## Bi2Sb2S3Te3 (space group Cm), +1% biaxial strain in the (010) plane
PBE+D3(BJ) results
effective mass of electrons: 0.17 m₀

## CaZrO3 (space group P4mm)
GGA-PBEsol results
hole effective mass (harmonic mean over directions): 1.611 m₀

## LaYO3 (space group P-3m1)
HSEsol results
computed direct band gap: 5.417 eV

## alpha-quartz silicon dioxide
non-SCC DFTB (tight binding) results
incompressibility: 25 GPa
observed: bulk modulus = 37 GPa (α-quartz)

## MgHg<sub>3</sub>Zn<sub>2</sub>S<sub>6</sub> (magnesium mercury zinc sulfide) (space group P3m1)
GGA-PBE results
V/N: 23.9 Å³/atom

## GeBi<sub>2</sub>Te<sub>4</sub>, 2D form, +1.6% uniaxial strain in its plane, at right angles to a shortest lattice vector, other dimensions held
PET-MAD-S 1.6 (machine-learned potential) results
strain energy: 1.365 meV per atom
2D uniaxial stress σ (positive in tension): 1.167 N/m

## Pb<sub>3</sub>Ge<sub>3</sub>WO<sub>12</sub> (space group R3), +1% biaxial strain in the (0001) plane
PBE0@PBE results
computed direct band gap: 5.841 eV

## ordered Na<sub>0.5</sub>Li<sub>0.5</sub>NbO<sub>3</sub> (space group R3)
GGA-PBEsol results
V/N: 11.9 Å³/atom

## monoclinic cobalt monogermanide, -1.2% biaxial strain in the (001) plane
GGA-PBEsol results
d<sub>max</sub> from Ge to its first coordination shell: 2.465 Å
out-of-plane strain normal to (001): 0.826 %

## ordered Rb<sub>0.6</sub>Na<sub>0.4</sub>Br (space group I4/mmm)
GGA-PBE results
hole effective mass (harmonic mean over directions): 1.748 m₀

## ordered PtGe<sub>0.5</sub>Si<sub>0.5</sub> (space group Pmc2<sub>1</sub>)
GGA-PBEsol results
remark: doubtful: it includes the strain energy of another functional's geometry
formation energy: -0.60 eV atom⁻¹

## Ag<sub>5</sub>In<sub>3</sub>Sb<sub>4</sub> (silver indium antimonide) (space group Pmm2), +3.6% shear strain between [001] and [010]
GGA-PBEsol results
strain energy: 1.421 meV per atom
tangential stress: 0.496 GPa